Calculated properties

r2SCAN meta-GGA predicts that MoTa4(0001) surface [R-3m] (d_slab = 4.7 Å) has a surface energy of 3.33 J/m².
BEEF-vdW gives NbTiCN(110) surface [I41md] (d_slab = 9.2 Å) (remark: doubtful: it includes the strain energy of another functional's geometry) a surface energy of 2.85 J/m².
r2SCAN meta-GGA predicts that PtCaAs(110) surface [Pmc21] (d_slab = 3.9 Å) has a surface energy of 0.84 J/m².
DFT-LDA predicts that CmPd3(111) surface [Pm-3m] (d_slab = 7.1 Å) (remark: not the ground state; doubtful: it includes the strain energy of another functional's geometry) has a surface energy of 1.66 J/m².